Formula  Symmetry  System  Functional  Calculated band gap E_g [eV]
ordered Mo0.5W0.5O3  #99  superlattice with 1/1 periodicity  DFT-PBEsol  0.1
ordered Sc0.5Al0.5N  #156  -  GW (G0W0 from PBE)  4.3
CdCl2  -  atomically thin sheet, parallel-stacked bilayer, Cl on top of Cd  HSE03  4.9
InScGaAlO6  #146  superlattice with 1/1 periodicity  hybrid DFT (HSE06)  5.2